DFT results

* ScCu4Ga (Cmmm): PET-OMAD-S (machine-learned potential) incompressibility 120 GPa
* InGaNSb (Pmn21): GGA-PBEsol incompressibility 76 GPa